Computed values

An In atom (neighbours O at 2.11, 2.18, 2.20, 2.21, 2.33 and 2.49 Å; nearest metal Ga at 3.11 Å; 4.25 Å from the defect) at an O vacancy holding one H (charge 0; as H on metal; the missing O was bonded to 2 In and 1 Ga; nearest metals Ga at 1.9 Å, In at 2.3 Å, Zn at 2.7 Å, In at 2.7 Å and In at 3.6 Å) in amorphous InGaZnO₄ quenched at 270 K/ps was studied in DFT (r2SCAN) (remark: a learned potential made the glass; it may ionize in a larger cell; this form is never the stable one in HSE06), where its s-projected atomic spin population (PAW sphere) equals 0.007 electrons, its p contribution to the atom's net spin in its projector augmented-wave (PAW) sphere equals 0.002 electrons and its n_d↑ − n_d↓ in the atom's PAW sphere equals 0.000 electrons.